Simulation summary

formula	space group	case	method	remark	result
monoclinic ZrO2	-	interstitial nitrogen (N(i)), charge -1, on the O site with 3 Zr at 2.05 to 2.16 Å, atom: N with 1 O at 1.49 Å and 3 Zr at 2.11 to 2.17 Å, part of the defect	PBEsol ΔSCF on r2SCAN geometries	such values missed their lab check	core-level N 1s binding-energy shift (relative to N on O's site at charge -1) 1.99 eV
β-Si3N4	-	oxygen–magnesium defect pair (O(i)–Mg(Si)), charge -2, atom: N with 1 O at 1.51 Å, 2 Si at 1.71 Å and 1 Mg at 2.02 Å, 1.5 Å from the defect	PBEsol ΔSCF on r2SCAN geometries	such values missed their lab check	core-level N 1s binding-energy shift (relative to the same site in the perfect crystal) 0.12 eV; core-level N 1s binding-energy shift (relative to the mean over N's sites in the perfect crystal) 0.22 eV
CoSi2(111) without adsorbates, its outer trilayer consisting of one Co plane between two Si planes	-	N atom (bonded to 2 H and N, and to Si of the surface) of intact adsorbed N2H4, adsorbed at an areal density of 0.91/nm²	RPBE ΔSCF on r2SCAN+rVV10 geometries	not checked against measurements	core-level N 1s binding-energy shift (relative to N bonded to 2 H and N in gaseous N2H4, after adding the adsorbate-free surface's work function) 0.57 eV
4H-SiC	-	nitrogen–silicon defect pair (N(i)–Si(C)), 4H polytype, charge +1, on the C site with 4 Si at 1.88 to 1.90 Å, atom: N with 3 Si at 1.68 to 1.69 Å, part of the defect	HSE06 ΔSCF on r2SCAN geometries	such values missed their lab check	core-level N 1s binding-energy shift (relative to N on C's site at charge +1) -2.56 eV
α-cristobalite SiO2 (101) with silanol number α_OH = 4.9 nm⁻² (single silanols)	-	N atom (in C4H11NSi; bonded to 2 C and Si; accepting an H bond from O) of the adsorbed product of the step O-SiMe2(NMe2)* + H → O-SiMe2(NMeCH2)* + H2 (earlier: SiMe2(NMe2)2 binds at O-H and loses NMe2 as HNMe2), adsorbed at an areal density of 0.61/nm²	HSE06 ΔSCF on r2SCAN+rVV10 geometries	not checked against measurements; the product may have lower forms	core-level N 1s binding-energy shift (relative to N bonded to 2 C and Si in gaseous SiMe2(NMe2)2) 1.14 eV
Si3N4/Al0.25Ga0.75N (polar faces)	-	N atom (bonded to 3 Ga at 1.88 Å; 5.6 Å from the defect's centre; 0.8 Å into the Al0.25Ga0.75N from the interface at the N face (000-1) of Al0.25Ga0.75N) at an N vacancy (charge -1; 2.3 Å into the amorphous Si3N4 from the interface at the N face (000-1) of Al0.25Ga0.75N) in a stack	PBEsol ΔSCF on HSE06 geometries	atoms' shifts narrowly missed their lab check; one small model of the interface; includes a wider rearrangement of the stack; a bond of the stack has broken	core-level N 1s binding-energy shift (relative to the mean line inside the Al0.25Ga0.75N without the defect) -0.84 eV; initial-state part of the N 1s shift (relative to the mean line inside the Al0.25Ga0.75N without the defect) -0.72 eV; final-state (screening) part of the N 1s shift (relative to the mean line inside the Al0.25Ga0.75N without the defect) -0.12 eV
hydroxyl-covered monoclinic HfO2(001) with a bridging OH density of 7.6 × 10¹⁴ cm⁻²	-	N atom (in C6H18HfN3; bonded to 2 C and Hf; one of 2 alike) of the adsorbed product of the step O-H* + Hf(NMe2)4 → O-Hf(NMe2)3* + HNMe2, adsorbed at an areal density of 0.95/nm²	r2SCAN ΔSCF on r2SCAN+rVV10 geometries	not checked against measurements; the product may have lower forms	core-level N 1s binding-energy shift (relative to N bonded to 2 C and Hf in gaseous Hf(NMe2)4) -0.53 eV; initial-state part of the N 1s shift (relative to N bonded to 2 C and Hf in gaseous Hf(NMe2)4) 0.34 eV; final-state (screening) part of the N 1s shift (relative to N bonded to 2 C and Hf in gaseous Hf(NMe2)4) -0.87 eV
clean Si(100)-p(2×2) with buckled dimers	-	N atom (bonded to 3 Si, and to Si of the surface) of intact adsorbed trisilylamine, adsorbed at an areal density of 0.85/nm²	HSE06 ΔSCF on r2SCAN+rVV10 geometries	not checked against measurements; at best metastable, as a reacted form is lower	core-level N 1s binding-energy shift (relative to N bonded to 3 Si in gaseous SiH3(NSi2H6)) 0.35 eV
bare TiN(100)	-	N atom (in C2H6N; bonded to 2 C, and to Ti of the surface) of the adsorbed product of the step SiMe2(NMe2)2 → SiMe2(NMe2)* + NMe2*, coverage 0.86 per nm²	PBEsol ΔSCF on r2SCAN+rVV10 geometries	not checked against measurements; the product may have lower forms	core-level N 1s binding-energy shift (relative to N bonded to 2 C and Si in gaseous SiMe2(NMe2)2, after adding the adsorbate-free surface's work function) -2.98 eV
tungstenite (WS2)	P6_3/mmc	nitrogen–nitrogen defect pair (NS–NS), 2H polytype, at the measured lattice, charge 0, atom: N with 3 W at 2.01 to 2.02 Å, part of the defect	HSE06 ΔSCF on r2SCAN geometries	such values missed their lab check	core-level N 1s binding-energy shift (relative to N on S's site at charge -1) 0.62 eV
Al2O3/Al0.25Ga0.75N(0001) interface	-	N atom (bonded to 3 Ga at 1.87 to 1.98 Å and 1 Al at 1.94 Å; 3.2 Å from the defect's centre; 6.1 Å into the Al0.25Ga0.75N from the interface at the N face (000-1) of Al0.25Ga0.75N) at an N vacancy (charge +3; 6.1 Å into the Al0.25Ga0.75N from the interface at the N face (000-1) of Al0.25Ga0.75N) in a stack	PBEsol ΔSCF on HSE06 geometries	atoms' shifts narrowly missed their lab check; one small model of the interface; the glass has partly ordered	core-level N 1s binding-energy shift (relative to the same atom without the defect) 1.24 eV; initial-state part of the N 1s shift (relative to the same atom without the defect) 1.37 eV; final-state (screening) part of the N 1s shift (relative to the same atom without the defect) -0.13 eV
Si3N4/GaN (polar faces)	-	N atom (bonded to 2 Si at 1.77 to 1.80 Å and 1 Ga at 1.99 Å; 2.7 Å from the defect's centre; 1.3 Å into the amorphous Si3N4 from the interface at the Ga face (0001) of GaN) at an N vacancy (charge +1; 1.5 Å into the amorphous Si3N4 from the interface at the Ga face (0001) of GaN) in a stack	PBEsol ΔSCF on HSE06 geometries	atoms' shifts narrowly missed their lab check; one small model of the interface; a bond of the stack has broken; includes this model's interface dipole	core-level N 1s binding-energy shift (relative to the mean line inside the GaN without the defect) 0.10 eV; initial-state part of the N 1s shift (relative to the mean line inside the GaN without the defect) -0.19 eV; final-state (screening) part of the N 1s shift (relative to the mean line inside the GaN without the defect) 0.29 eV